Calculated properties

We ran optB88-vdW on tetragonal CaIrRuGe<sub>2</sub> in I-4m2, no. 119 and found that its average volume per atom is 19 Å³ per atom.
When rhombohedral La<sub>3</sub>Zn<sub>3</sub>SiGe<sub>2</sub> in R32, no. 155 is calculated with PET-OMAD-S (machine-learned potential), the average volume per atom is 22 Å³ per atom.
We ran hybrid DFT (HSE06) on tetragonal LiAlI<sub>4</sub> in I-4, no. 82 ((100)-plane biaxial strain: -0.5%) and found that its average volume per atom is 43 Å³ per atom.
We ran BEEF-vdW on tetragonal HfTaRh<sub>6</sub> in P4/mmm, no. 123 and found that its average volume per atom is 15 Å³ per atom.